Calculated properties

Task: estimate the LDA+SOC result for SiTe2 (space group P63/mmc, hexagonal) (remark: doubtful).
Answer: average DOS within approximately ±0.2 eV of the Fermi level 0.549 states/eV per atom

Q: What does LAK give for Zr2PdNi3In2 (space group P-4m2, tetragonal) (remark: doubtful: it includes the strain energy of another functional's geometry)?
A: The formation enthalpy is -0.4 eV/atom.

Q: What does PBEsol give for CoNiCu6 (space group P4/mmm, tetragonal) (fixed NiPtCu6 cell)?
A: The average DOS within approximately ±0.2 eV of the Fermi level is 0.909 states/eV per atom, the spin polarisation near the Fermi level is -56.48 % and the maximum site-projected spin moment is 1.475 Bohr magnetons.

Task: estimate the HISS result for NpBr3 (space group P63/m, hexagonal).
Answer: theoretical electronic band gap 4.4 eV

Q: What does OFR2 give for Sn2BiScSe2S3 (space group Cm) (+2.4% biaxial strain in the (001) plane)?
A: The electron band mass is 0.24 m0.

Task: estimate the r2SCAN result for Rh5Pt (space group P-62m, hexagonal) (remark: doubtful: two programs disagree under PBEsol).
Answer: density 13.99 g/cm^3

Q: What does r²SCAN+D3(BJ) give for C2H2N4O12 (space group P21/c) (+2.4% biaxial strain in the (010) plane)?
A: The longest O bond length in the first coordination shell is 1.479 Å and the strain perpendicular to the (010) plane is -1.320 %.

Task: estimate the r2SCAN result for Pb3Sn2SSe4 (space group R3m) (-4.5% biaxial strain in the (0001) plane).
Answer: volume per atom 27 Å3/atom

Q: What does PET-MAD-S 1.6 (machine-learned potential) give for HfSi4C4Sn (space group Cm) (-1.5% biaxial strain in the (001) plane)?
A: The elastic strain energy is 6.209 meV per atom and the mean biaxial stress (tension positive) is -4.870 GPa.

Task: estimate the PBEsol+D3(BJ) result for MgBeZn4S6 (space group Cm, monoclinic).
Answer: theoretical electronic band gap 2.5 eV

Q: What does r2SCAN give for Ba3ZnTaNbO9 (space group P3m1, trigonal)?
A: The volume per atom is 14 Å3/atom.

Q: What does PBEsol give for Ta2Ir5Fe (space group Amm2)?
A: The net spin moment is 0.1 μ_B/atom.

Task: estimate the HSE06 result for Zr2CrMnCo2 (space group Cmcm, orthorhombic) (under biaxial strain of +1.5% in the (100) plane) (remark: doubtful: it relaxed to a cell whose proportions differ from the given one's by over 8%).
Answer: average DOS within approximately ±0.4 eV of the Fermi level 0.560 states/eV per atom, spin polarisation near the Fermi level -13.92 %, maximum site-projected spin moment 3.994 Bohr magnetons, elastic strain energy 1.900 meV per atom and mean biaxial stress (tension positive) 1.794 GPa

Task: estimate the vdW-DF result for HfTiAg (space group P4/nmm, tetragonal) (remark: doubtful: it includes the strain energy of another functional's geometry).
Answer: structural energy difference relative to the I4mm form 85.54 meV per atom

Q: What does MACE-MPA-0 (machine-learned potential) give for BaAlCuS3 (space group Cmcm, orthorhombic)?
A: The formation enthalpy is -1.1 eV/atom.

Task: estimate the MS2 result for HfTaSnTe6 (space group P3m1) (remark: doubtful: it includes the strain energy of another functional's geometry).
Answer: formation enthalpy -0.4 eV/atom

Task: estimate the MS2 result for SrCuSeF (space group P4/nmm) (-0.75% biaxial strain in the (001) plane).
Answer: median of the energy distribution of optical transitions 5.812 eV

Q: What does HSE06 give for CaLaPt2Si4 (space group Amm2, orthorhombic)?
A: The formation enthalpy is -1.0 eV/atom.

Task: estimate the r2SCAN result for AuInGeSe2S2 (space group C2) (+1.6% uniaxial strain along [100]).
Answer: theoretical minimum direct band gap 1.159 eV

Task: estimate the PBE result for Re4Mn9Co (space group P63/mmc, hexagonal).
Answer: unit-cell parameter a 7.603 Å and lattice parameter c 8.050 Å

In the lab, PtMn (P4/mmm) shows an ordered moment of 4.3 μB (for Mn, neutron diffraction).
Task: estimate the HISS result for CuAu-I-type PtMn (remark: doubtful: the run may have ended in a false, metastable or unconverged electronic or spin state).
Answer: average DOS within approximately ±0.4 eV of the Fermi level 0.224 states/eV per atom and maximum site-projected spin moment 4.504 Bohr magnetons

Q: What does HSE06 give for Hg2Cd5S7 (space group I-4m2, tetragonal) (fixed Hg2Zn5S7 cell)?
A: The theoretical electronic band gap is 1.7 eV.

Q: What does PBEsol give for AgCd2GaSe4 (space group Cm, monoclinic)?
A: The formation enthalpy is -0.4 eV/atom.

Task: estimate the LDA result for Pb4HgSeTe4 (space group I4mm).
Answer: theoretical electronic band gap 0.0 eV

Q: What does r²SCAN+rVV10 give for LaHfNO2 (space group Pmma, orthorhombic) (external pressure of 7.5 GPa)?
A: The volume per atom is 13 Å3/atom.

Task: estimate the optB88-vdW result for La2GaAl2Sn (space group P-6m2, hexagonal).
Answer: theoretical electronic band gap 0.0 eV

Task: estimate the MACE-MPA-0 (machine-learned potential) result for GdWO4 (space group Cmmm, orthorhombic).
Answer: compression modulus 158 GPa

Q: What does HSE06 give for Mn4SSe3 (space group Amm2) (remark: not the ground state)?
A: The maximum site-projected spin moment is 4.559 Bohr magnetons.

Task: estimate the r²SCAN+rVV10 result for VSnPtSe6 (space group P3m1, trigonal) (remark: doubtful: it includes the strain energy of another functional's geometry).
Answer: formation enthalpy -0.5 eV/atom

Q: What does PET-OMAD-S (machine-learned potential) give for AgZn5 (space group Cmmm, orthorhombic)?
A: The volume per atom is 14 Å3/atom.

Q: What does r2SCAN give for Au4Hf2Se5S (space group Pm) (remark: doubtful: so small a gap may close between the k-points)?
A: The median of the energy distribution of optical transitions is 3.231 eV.

Task: estimate the PBEsol+D3(BJ) result for NaO (space group P63/mmc).
Answer: electron band mass 0.77 m0